crystal, case, theory, remark, result
α-cristobalite SiO2(101) with 4.9 single silanols per nm², "surface O atom (bonded to H and Si, and to Ru of the adsorbate; donating an H bond to O; 0.1 Å below the adsorbate-free surface's top heavy atom) beside the adsorbed product of the step O-H* + Ru(EtCp)(dmpd) → O-Ru(dmpd)* + EtCpH (dmpd = 2,4-dimethylpentadienyl), coverage 0.61 per nm²", PBEsol ΔSCF on r2SCAN+rVV10 geometries, "its lab check passed, but had no case like this; the product may have lower forms", "core-level O 1s binding energy (from the vacuum level of the adsorbate-free surface, calibrated to one measured line) 538.89 eV; core-level O 1s binding-energy shift (relative to the substrate's own line) 0.95 eV"
am-Al2O3 with a surface OH concentration of 7.2 per nm², surface O atom (bonded to 3 Al; 2.8 Å below the surface's top heavy atom; O-Al 1.74 to 1.84 Å; one of 3 alike), HSE06 ΔSCF on r2SCAN+rVV10 geometries, "one small patch, and a learned potential made the glass; the surface is metastable, as it has a lower form", "core-level O 1s binding energy (from the vacuum level, calibrated to one measured line) 535.93 eV; core-level O 1s binding-energy shift (relative to the substrate's own line) -0.06 eV"